{"formula": "wurtzite Ga0.75Sc0.25N containing 12.5 at.% boron relative to total cations", "case": "stress-free, Ga30Sc12B6N48 SQS supercell, one configuration", "xc": "DFT (PBEsol)", "remark": "the same calculation in r2SCAN+rVV10 missed its lab check", "high-frequency dielectric constant perpendicular to the c axis": 6.33, "ε_∞ parallel to c": 6.48}
{"formula": "third transition state in the aqueous cleavage of the Ge-Sn bond of Ge(OH)3-SnH3 (a cluster model of GeSn) by water", "case": "3 further explicit waters, in pure water, associative path; at this point: H transfer", "xc": "ωB97M-V/SMD//B3LYP-D4", "IAO charge on the central Ge atom [e]": 1.78, "IAO atomic charge on the departing Sn atom [e]": 0.11}
{"formula": "reaction Ir(EtCp)(cod)(g) + 1/2 Si2Cl6(g) + 4 H2(g) → IrSi(s) + cyclo[C(CHCH3)CHCHCHCH](g) + 2 C2H4(g) + C2H2(g) + 2 CH4(g) + 3 HCl(g)", "case": "cod: 1,5-cyclooctadiene", "xc": "optB88-vdW//rev-vdW-DF2", "remark": "this method missed its lab check, putting depositions too far uphill", "reaction energy from total electronic energies [eV]": 2.96, "Gibbs free energy of reaction at 200 °C and 1 bar partial pressure of each gas [eV]": -0.35, "Gibbs free energy of reaction at 300 °C and 1 bar partial pressure of each gas [eV]": -1.04, "Gibbs free energy of reaction at 400 °C and 1 bar partial pressure of each gas [eV]": -1.72}
{"formula": "Sr-doped polar orthorhombic ZrO2 (Pca2₁) with Sr on 6.25% of cation sites, compensating vacancies on 3.12% of O sites, and the dopants filling adjacent cation planes normal to b in turn", "case": "stress-free Zr30Sr2O62 supercell, uniform polarization switching through the Pbcm phase, oxygen passing through the cation planes", "xc": "DFT (LDA)", "remark": "the same calculation in r2SCAN+rVV10 missed its lab check; real films switch at far lower fields", "ideal coercive field from the steepest point of the switching energy profile, forward [MV/cm]": 19.2, "intrinsic E_c from the steepest slope of the path (backward) [MV/cm]": 19.2}
{"formula": "gas-phase dissociation AlCl(OSiH3)⁺ → AlCl + SiH3O⁺ (rearranged)", "xc": "ωB97M-V//ωB97X-D3(BJ)", "remark": "not checked against measurements", "energy of dissociation at 0 K [eV]": 2.26}
{"formula": "H-containing amorphous SiOCN (11 at.% H, simulated as Si40O40N18C10H14)", "case": "one CO2 molecule, static, min.-energy site, 1 cell, d(center–nearest atom) = 2.85 Å in pristine glass, min. contact d(O···H) = 2.18 Å", "xc": "r²SCAN+rVV10", "remark": "the glass is a bond-switching model; for the intact gas, which may also react with the glass", "highest harmonic normal-mode frequency of the gas species with the glass network fixed [cm-1]": 2410, "rigid-host harmonic frequency ω of guest mode 2 (in descending order of frequency) [cm-1]": 1360, "3rd highest harmonic frequency of the guest (host atoms fixed) [cm-1]": 630, "4th highest harmonic frequency from the guest-only partial Hessian [cm-1]": 620, "5th highest harmonic frequency from the guest-only partial Hessian [cm-1]": 150, "6th highest harmonic frequency from the guest-only partial Hessian [cm-1]": 110}
{"formula": "the gas-phase ion-pair formation e⁻ + CoCp(CNMe) → CoCp⁺ + CNMe⁻ (as loosely held pieces) + e⁻", "case": "CNMe: methyl isocyanide", "xc": "B2GP-PLYP-D3(BJ)//ωB97X-D3(BJ)", "remark": "not checked against measurements", "reaction threshold energy from thermochemistry at 0 K [eV]": 9.46}
{"formula": "underdense amorphous InGaZnO4 of density 5.24 g/cm³", "case": "O atom (bonded to 1 Ga and 2 Zn; 3.99 Å from the defect) at interstitial H (charge +1; as a hydroxyl; nearest metals Ga at 2.4 Å, Zn at 2.7 Å, Zn at 2.9 Å, Zn at 2.9 Å and Ga at 3.1 Å)", "xc": "LAK on r²SCAN geometries", "remark": "such values missed their lab check; a learned potential made the glass; the sign means little, as η is near 1", "C_Q(¹⁷O) [MHz]": 3.87}
{"formula": "a-SiO2 with a surface OH coverage of 4.1 per nm²", "case": "reaction O-[C3H9Si]* + HfCp(OMe)3 → O-Hf(C5H5)(OMe)2* + [C3H9Si]OMe (HfCp(OMe)3 = (cyclopentadienyl)trimethoxohafnium) at a full inhibitor layer of (dimethylamino)trimethylsilane (bound by SiMe3(NMe2) + H* → SiC3H9* + C2H7N; 2.8 per nm²), simulation cell cross-section 1.45 nm²", "xc": "r²SCAN+rVV10", "remark": "one patch of a glass that a learned potential made; the slab has a lower form", "transition-state Bader charge of the reacting Si atom [e]": 2.99, "transition-state Bader charge of the reacting Hf atom [e]": 2.56}
{"formula": "amorphous In-Ga-Zn-O (In:Ga:Zn = 4:2:3)", "case": "O atom (bonded to 2 In and 2 Ga; 3.03 Å from the defect) at an O vacancy holding one H (charge -1; as H on metal; the missing O was bonded to 2 In and 1 Ga; nearest metals Ga at 1.7 Å, In at 2.1 Å, Zn at 2.7 Å, In at 3.4 Å and Zn at 3.5 Å)", "xc": "DFT (r2SCAN)", "remark": "such values missed their lab check; a learned potential made the glass; it may ionize in a larger cell; metals trap two of the electrons, and in HSE06 such forms are almost never as stable as charge +1; includes a lasting rearrangement of the glass", "C_Q(¹⁷O) [MHz]": 4.48, "quadrupolar asymmetry parameter η_Q": 0.39}
{"formula": "tetragonal (P42/nmc) HfO2 with Al on 6.25% of the cation sites, Ce on 3.12% of the cation sites and compensating vacancies on 1.56% of the O sites", "case": "stress-free, one quasi-random Hf29Al2CeO63 cell", "xc": "DFT (r2SCAN)", "remark": "the same calculation in r2SCAN+rVV10 missed its lab check; the tetragonal cell is distorted, and is tetragonal only on average", "average low-frequency dielectric constant at constant strain": 30.1, "minimum principal static dielectric constant (clamped, constant strain)": 20.3, "middle principal static relative permittivity at fixed strain": 33.1, "highest principal component of the static clamped-strain permittivity": 36.9}
{"formula": "layer-ordered wurtzite AlN with B on 8.33% of cation sites, filling one basal plane after the next adjacent one", "case": "variable-cell relaxation to zero stress, Al44B4N48 supercell", "xc": "hybrid DFT (HSE06)", "remark": "the same calculation in r2SCAN+rVV10 missed its lab check", "high-frequency dielectric constant perpendicular to the c axis": 4.21, "ε_∞ parallel to c": 4.36}